DFT results

MgHfSb2 (space group R-3m) was studied in PET-OMAD-S (machine-learned potential), where its E_f equals -0.37 eV atom⁻¹.